DFT results

## cubic Pt2B (space group Pa-3)
DFT-r2SCAN results
rigidity modulus: 47 GPa
Young modulus: 132 GPa

## KMn5Ge3 (space group P4/mmm)
DFT-r2SCAN results
rigidity modulus: 38 GPa
Young modulus: 91 GPa

## monoclinic NiGeP (space group P21/c)
DFT-r2SCAN results
rigidity modulus: 77 GPa
Young modulus: 194 GPa

## orthorhombic ordered In0.25Al0.75P (space group Pmc21)
DFT-r2SCAN results
rigidity modulus: 46 GPa
Young modulus: 117 GPa

## cubic Ca3Pd12Ag (space group Im-3m)
DFT-r2SCAN results
rigidity modulus: 36 GPa
Young modulus: 98 GPa

## tetragonal KGaO2 (space group I-42d)
r²SCAN+rVV10 results
rigidity modulus: 31 GPa
Young modulus: 81 GPa

## monoclinic CoRhGe2 (space group P21)
DFT-r2SCAN results
rigidity modulus: 68 GPa
Young modulus: 176 GPa

## rhombohedral Nb6Co3NiSi2 (space group R-3m)
DFT-r2SCAN results
rigidity modulus: 52 GPa
Young modulus: 142 GPa

## tetragonal Fe4Ni5P4 (space group I4/m)
DFT-r2SCAN results
rigidity modulus: 66 GPa
Young modulus: 164 GPa

## monoclinic Y7Cu16MoO32 (space group C2)
r²SCAN+U results
rigidity modulus: 74 GPa
Young modulus: 196 GPa

## monoclinic ZnTiN2 (space group P21)
r²SCAN+rVV10 results
rigidity modulus: 59 GPa
Young modulus: 158 GPa

## trigonal AlSiCN (space group P3m1)
r²SCAN+rVV10 results
rigidity modulus: 159 GPa
Young modulus: 385 GPa

## monoclinic SrCa2GeI2 (space group C2)
r²SCAN+rVV10 results
rigidity modulus: 16 GPa
Young modulus: 39 GPa

## monoclinic P20S3 (space group Pc)
r²SCAN+rVV10 results
rigidity modulus: 15 GPa
Young modulus: 39 GPa

## tetragonal ZrHgSiTe (space group P4/nmm)
r²SCAN+rVV10 results
rigidity modulus: 26 GPa
Young modulus: 62 GPa

## orthorhombic Li2FeO2 (space group Immm)
r²SCAN+U results
rigidity modulus: 50 GPa
Young modulus: 128 GPa